DFT results

compound	space group	system	theory	remark	result
monoclinic Li3VO4 (lithium vanadium oxide)	#13	at the lattice parameters of Li3NbO4	r2SCAN	-	harmonic average of the effective mass of holes over crystal directions 1.657 m_e
monoclinic Se2S	#5	-	r2SCAN+D3(BJ)	doubtful	harmonic average of the effective mass of holes over crystal directions 0.497 m_e
orthorhombic ordered Cs0.5Na0.5BiTi2O6	#38	-	r2SCAN	doubtful	harmonic average of the effective mass of holes over crystal directions 1.513 m_e
tetragonal Sc4In3N7 (scandium indium nitride)	#139	biaxially strained by +0.5% in the (001) plane	r2SCAN	-	harmonic average of the effective mass of holes over crystal directions 0.513 m_e; elastic strain energy 0.500 meV atom⁻¹; average in-plane stress (tensile positive) 1.776 GPa